transition state of hydrogen in-diffusion at the silicon-terminated IrSi(011) surface, axes b < a < c, the most weakly bound atom of an adsorbed layer of 10.2 H atoms/nm² (8 per cell), with the others left on the surface, between its most stable site on the surface and that up to 2.15 Å deep | rev-vdW-DF2 | h_H above the clean-surface top atomic plane -0.62 Å | distance from the hydrogen atom to its nearest silicon neighbor 1.70 Å | distance from the hydrogen atom to its nearest iridium neighbor 1.73 Å | r(H···H) to the closest other H in the layer 2.37 Å | H Bader charge -0.36 e
H_Cu defect 4.1 Å below the Cu(111) surface, H sits at the side of the vacancy, whose formation is included | rev-vdW-DF2 | h_H above the clean-surface top atomic plane -5.13 Å | deviation of the hydrogen atom from the regular lattice position 1.70 Å | distance from the hydrogen atom to its nearest copper neighbor 1.82 Å | H Bader charge -0.21 e | maximum relaxation distance of any host atom 0.05 Å
H absorbed interstitially just under the (111) surface of Ir, weakest-bound H at 10.3 atoms/nm² (6/cell), most stable site at 2.15–4.3 Å depth, others still adsorbed | rev-vdW-DF2 | h_H above the clean-surface top atomic plane -3.43 Å | distance from the hydrogen atom to its nearest iridium neighbor 1.89 Å | r(H···H) to the closest other H in the layer 5.11 Å | H Bader charge 0.00 e
H penetration TS at NiSi(111) (Ni/Si-terminated), axes b < a < c, the most weakly bound atom of an adsorbed layer of 10.4 H atoms/nm² (8 per cell), with the others left on the surface, between its most stable site up to 2.15 Å deep and that 2.15 to 4.3 Å deep | rev-vdW-DF2 | h_H above the clean-surface top atomic plane -2.83 Å | distance from the hydrogen atom to its nearest nickel neighbor 1.55 Å | distance from the hydrogen atom to its nearest silicon neighbor 1.78 Å | r(H···H) to the closest other H in the layer 4.73 Å | H Bader charge -0.34 e
H in place of one Al atom 2.1 Å below the Al/Ni-terminated NiAl(110) surface, H sits at the side of the vacancy, whose formation is included | rev-vdW-DF2 | h_H above the clean-surface top atomic plane -1.15 Å | deviation of the hydrogen atom from the regular lattice position 1.05 Å | distance from the hydrogen atom to its nearest nickel neighbor 1.62 Å | distance from the hydrogen atom to its nearest aluminum neighbor 2.06 Å | H Bader charge -0.25 e | maximum relaxation distance of any host atom 0.17 Å
atomic H on the stepped Mo(321) surface, H adlayer at 10.8 at./nm² (6 at./cell), energetically preferred site of the most weakly held atom, rest of the layer still on the surface | rev-vdW-DF2 | h_H above the clean-surface top atomic plane 0.04 Å | distance from the hydrogen atom to its nearest molybdenum neighbor 1.93 Å | r(H···H) to the closest other H in the layer 2.73 Å | H Bader charge -0.42 e
atomic H on the W(110) surface, 1.8 H atoms/nm², most stable site | rev-vdW-DF2 | h_H above the clean-surface top atomic plane 1.11 Å | distance from the hydrogen atom to its nearest tungsten neighbor 1.93 Å | H Bader charge -0.45 e